First-principles data

At the PBEsol level, Sb4Te3 (R-3m) shows an a-axis lattice constant of 4.300 Å and a unit-cell edge length c of 40.57 Å. Experiment gives it a = 4.26, c = 41.55 Å (laitakarite type). At the PBEsol level, NiRh2Se6 (P-1) shows an a-axis lattice constant of 3.679 Å, a unit-cell edge length b of 4.871 Å, a unit-cell edge length c of 9.347 Å, a theoretical density of 7.465 g/cm3, an average nearest-neighbour interatomic distance of 2.423 Å and a mean interatomic distance between nickel and its 6 nearest neighbouring atoms of 2.414 Å. According to r2SCAN+D3(BJ), Bi3S4 (R-3m) has an a-axis lattice constant of 4.186 Å, a unit-cell edge length c of 36.20 Å, a theoretical density of 6.848 g/cm3, an average nearest-neighbour interatomic distance of 2.781 Å and a mean interlayer distance of 12.07 Å. According to r2SCAN+rVV10, a Fe_Mo center (site 1 of 2) in SnMo2S6 (P3m1) (1 of 8 replaced) has an a-axis lattice constant of 3.322 Å, a unit-cell edge length c of 18.35 Å, an average of the 6 shortest interatomic distances from the doping site of 2.397 Å and a change in average atomic volume of -0.108 %.